DFT results

r²SCAN run on Fr2KSbH2F4 in I4/mmm (remark: without LO-TO splitting) finished: highest-frequency Γ mode without LO–TO splitting = 1183 cm-1
MACE-MPA-0 (machine-learned potential) run on TaV2C2 in No. 166 finished: average volume per atom = 11.0 Å³/atom
PBEsol run on NaGaSe2 in No. 140 finished: K0 = 31 GPa
rVV10 run on Zr2Pt2Se7Te in P3m1, +1.5% uniaxial strain along [1-100] finished: DOS near EF (about ±0.4 eV) = 0.313 states/eV per atom, E_strain = 1.674 meV atom⁻¹, uniaxial stress σ (positive in tension) = 1.449 GPa
PBEsol run on HfVO4 in I41md finished: DOS near EF (about ±0.4 eV) = 0.355 states/eV per atom, spin polarization around the Fermi energy = 93.48 %, maximum local spin moment = 0.847 Bohr magnetons
LDA run on TiGaN2 in No. 160 finished: DOS near EF (about ±0.2 eV) = 0.387 states/eV per atom
SCAN run on YZrAs in No. 129 finished: formation energy per atom = -1.12 eV per atom
HSE06 run on CaPb3Ga4O10 in No. 1 (remark: doubtful: it includes the strain energy of another functional's geometry) finished: mixing energy relative to Ca2Ga2O5 and Pb2Ga2O5 in the Ima2 structure = 4.464 meV atom⁻¹
r²SCAN run on SrMg5 in F-43m finished: bulk resistivity at room temperature = 15.4 uOhm cm
PBEsol run on Sc4S in No. 166, 2 GPa finished: lowest optical phonon frequency at Γ (imaginary shown as negative) = 82.21 cm-1
PBEsol run on Ga2BiSb in No. 115 finished: S-wave velocity of the polycrystalline material = 1.946 km s⁻¹, θD^el = 207.4 K
rev-vdW-DF2 run on 2H-SnS2 in No. 164, [1-100] axis strained by -3%, remaining dimensions unchanged finished: E_strain = 8.782 meV atom⁻¹, uniaxial stress σ (positive in tension) = -4.003 GPa
r2SCAN+rVV10 run on CaInAlS4 in No. 63 finished: average volume per atom = 23.9 Å³/atom
HSE06 run on CsKBi2O5 in P1 (remark: doubtful: it includes the strain energy of another functional's geometry) finished: mixing energy relative to Cs2Bi2O5 and K2Bi2O5 in the P1 structure = 16.38 meV atom⁻¹
LAK run on WNbS2Se2 in No. 8 finished: DOS near EF (about ±0.4 eV) = 0.381 states/eV per atom
r2SCAN+SOC run on Ba2FeO3 in No. 71 finished: DOS near EF (about ±0.2 eV) = 0.164 states/eV per atom, maximum local spin moment = 2.908 Bohr magnetons, largest orbital moment magnitude on any atom = 0.043 Bohr magnetons
HISS+SOC run on Hf3C2 in No. 166 finished: DOS near EF (about ±0.2 eV) = 0.424 states/eV per atom
PBEsol+D3(BJ) run on Sn3S2Se4 in No. 8 (remark: doubtful: it includes the strain energy of another functional's geometry) finished: formation energy per atom = -0.42 eV per atom
r²SCAN run on Pb5Se4Te in No. 166, 8 GPa finished: theoretical direct band gap = 0.320 eV
SevenNet-0+D3(BJ) (machine-learned potential) run on WSTe in No. 160, under biaxial strain of +2% in the (0001) plane finished: lowest optical phonon frequency at Γ (imaginary shown as negative) = 22.35 cm-1
LDA run on MgSc2Al in No. 225 finished: DOS near EF (about ±0.2 eV) = 0.645 states/eV per atom, average band velocity magnitude at EF = 3.016 10⁵ m/s, shear modulus (VRH average) = 45.84 GPa, modulus of elasticity (Hill average) = 113.6 GPa, elastic tensor component C11 = 98.16 GPa, elastic tensor component C12 = 59.94 GPa
AK13 run on NaAg3ZrTe4 in No. 215 finished: average high-frequency dielectric constant = 5.378, orientationally averaged refractive index in the long-wavelength limit = 2.319, birefringence Δn (ne − no) = 0.000
PBEsol run on Sr2PtCu3 in No. 166, constrained to the Sr2PtPd3 lattice finished: theoretical band gap = 0.00 eV
HSE06 run on La2Ga2O2Se3S in No. 26 finished: theoretical band gap = 2.72 eV